rhombohedral intermetallic La4AuAg2In in R-3m
functional: PET-MAD-S 1.6 (machine-learned potential)
lowest zone-center optical phonon frequency (negative if imaginary): 36.10 1/cm